DFT results

revPBE+D3(BJ)+SOC run on Cu6SeTe5 in P3m1, No. 156, at 1.5 GPa finished: DOS within ~0.4 eV of EF = 0.365 states/eV per atom
GGA-PBE run on HfVO4 in P-421m finished: DOS within ~0.4 eV of EF = 0.358 states/eV per atom, spin polarisation of the electronic states near the Fermi level = 97.70 %, maximum local spin moment = 1.016 Bohr magnetons
DFT-LDA run on MnAu in Pm-3m, No. 221, on the lattice of MnZn finished: DOS within ~0.4 eV of EF = 0.699 states/eV per atom, maximum local spin moment = 2.910 Bohr magnetons; vs expt.: unstrained MnAu (body-centred tetragonal, c/a < 1, P4/mmm): ordered moment 4.2 μB (for Mn)
r²SCAN run on InAgO in Cmme, No. 67 (remark: doubtful: the average over energy may be far from the value at the Fermi level itself, and can even change the other way) finished: DOS within ~0.4 eV of EF = 0.120 states/eV per atom
PBE+D3(BJ) run on Pt2SSe3 in P21/m, -1.5% uniaxial strain along [001] finished: DOS within ~0.4 eV of EF = 0.220 states/eV per atom, strain-induced change in total energy = 1.834 meV/atom, longitudinal stress in uniaxial tension (+) or compression (−) = -2.003 GPa
DFT-LDA run on GaB2Sb2P in Amm2, No. 38 finished: DOS within ~0.4 eV of EF = 0.181 states/eV per atom
LAK run on Hf2WTiO8 in Cmmm, No. 65 (remark: doubtful) finished: DOS within ~0.4 eV of EF = 0.484 states/eV per atom
RPBE run on Zr8C3N5 in Cm finished: DOS within ~0.4 eV of EF = 0.271 states/eV per atom
r2SCAN+rVV10 run on NbMo3S8 in Imm2, +1% biaxial strain in the (001) plane, other dimensions held (remark: doubtful) finished: DOS within ~0.4 eV of EF = 0.228 states/eV per atom
r²SCAN run on Ir2RuCuAl8 in Cmmm, No. 65 finished: DOS within ~0.4 eV of EF = 0.390 states/eV per atom
LDA (VWN) run on CoGe2 in Cmce, +0.5% biaxial strain in the (001) plane finished: DOS within ~0.4 eV of EF = 0.424 states/eV per atom
WC+SOC run on bct Sn in I4/mmm, No. 139 finished: DOS within ~0.4 eV of EF = 0.546 states/eV per atom
DFT-LDA run on ordered CrSe0.5Te0.5 in Amm2, No. 38, -0.75% biaxial strain in the (100) plane finished: DOS within ~0.4 eV of EF = 0.668 states/eV per atom, maximum local spin moment = 3.634 Bohr magnetons
GGA-PBEsol run on TaO2 in Pa-3, No. 205 finished: DOS within ~0.4 eV of EF = 0.735 states/eV per atom
DFT-LDA run on Ge3Bi2Te6 in R3m, No. 160, +1% biaxial strain in the (0001) plane finished: DOS within ~0.4 eV of EF = 0.243 states/eV per atom, strain-induced change in total energy = 1.313 meV/atom, mean biaxial stress (tension positive) = 0.755 GPa
DFT-LDA run on ordered W0.375Mo0.625N in Pm, No. 6 finished: DOS within ~0.4 eV of EF = 0.367 states/eV per atom